We ran DFT (LDA) on Pb4S3Se (Pmmm) and found that its formation energy from the elements is -0.61 eV/atom.

When the Rh-Ga-Sn compound Rh2Ga2Sn (P-3m1, No. 164) is calculated with PET-OMat-S (machine-learned potential), the formation energy from the elements is -0.45 eV/atom.

When LiSc2NbO6 (lithium scandium niobium oxide) (R3, No. 146) is calculated with hybrid DFT (HSE06), the formation energy from the elements is -3.17 eV/atom.

We ran DFT-PBEsol on IrNi2InB (iridium nickel indium boride) (P4/mmm, No. 123) and found that its formation energy from the elements is -0.20 eV/atom.

When Ti2Rh4SiGe (Cmmm, No. 65) is calculated with SevenNet-0 (machine-learned potential), the formation energy from the elements is -0.86 eV/atom.

We ran hybrid DFT (HSE06) on the Ba-Eu-Y compound BaEu4Y (P4/mmm, No. 123) (remark: doubtful: it relaxed to a cell whose proportions differ from the given one's by over 8%) and found that its formation energy from the elements is 0.07 eV/atom.

We ran r2SCAN+D3(BJ) on TbSBr (Pmmn) (remark: not the ground state) and found that its formation energy from the elements is -2.48 eV/atom.

We ran hybrid DFT (HSE06) on BaPtS6 (P-1) and found that its formation energy from the elements is -0.69 eV/atom.

We ran DFT (r2SCAN) on the Sr-Pd-Cu compound SrPdCu4 (P-6m2, No. 187) and found that its formation energy from the elements is -0.20 eV/atom.

When Li3TlI4 (Cmmm) is calculated with PET-MAD-S 1.6+D3(BJ) (machine-learned potential), the formation energy from the elements is -1.37 eV/atom.

When RbMgAsCl6 (P312, No. 149) is calculated with PET-OMat-S (machine-learned potential), the formation energy from the elements is -1.56 eV/atom.

When the Mg-Sc-In compound MgSc2In (P4/mmm, No. 123) is calculated with hybrid DFT (HSE06) (remark: doubtful: it includes the strain energy of another functional's geometry), the formation energy from the elements is -0.36 eV/atom.